| Crystal | System | Theory | Remark | Mean phonon scattering rate at 2 THz due solely to defect-induced IFC changes [ns⁻¹] | Mean phonon scattering rate at 3 THz due solely to defect-induced IFC changes [ns⁻¹] | Mean phonon scattering rate at 4 THz due solely to defect-induced IFC changes [ns⁻¹] | Mean phonon scattering rate at 6 THz due solely to defect-induced IFC changes [ns⁻¹] | Mean phonon scattering rate at 8 THz due solely to defect-induced IFC changes [ns⁻¹] | Mean phonon scattering rate at 12 THz due solely to defect-induced IFC changes [ns⁻¹] |
|---|---|---|---|---|---|---|---|---|---|
| 4H-SiC | vanadium substitutional on Si, 4H, site Si_k, q = -1, 2S = 2, n_def = 1 × 10²⁰ cm⁻³, no phonon-carrier scattering | HSE06 (partly with r2SCAN force constants) + T-matrix and Boltzmann transport | the same calculation in r2SCAN missed its lab check on dopants that give free carriers; the defect's scattering is probably a little low; leaves out scattering by the defect's spin or reorientation; from a small supercell, whose images affect the defect strongly | 0.14 | 0.76 | 2.8 | 54 | 120 | 44 |